Simulation summary

r2SCAN gives trigonal KNaThF₆ [P3̄, trigonal] an average Bader volume per K atom of 18.6 Å3, an average Bader volume per Na atom of 8.9 Å3, an average Bader volume per Th atom of 16.0 Å3 and an average Bader volume per F atom of 15.0 Å3.